Calculated properties

At the DFT-HSE06 level, Si on Al's site next to interstitial O in alpha-Al2O3 (space group R-3c) (charge 0, spin 1/2, about C1 symmetry, nucleus: O with 4 Al at 1.86 to 1.98 Å, 4.04 Å from the atom with the most spin) (remark: this charge is never the stable one) shows an isotropic ¹⁷O hyperfine coupling a of -19.3 MHz, an axial ¹⁷O hyperfine coupling b (A∥ = a + 2b) of -5.18 MHz, a quadrupole coupling eQVzz/h of ¹⁷O of 2.14 MHz, a field-gradient asymmetry η of 0.69, a net spin on the atom (in its Voronoi cell) of 0.028 electrons and a net s spin on the atom (in its PAW sphere) of 0.002 electrons.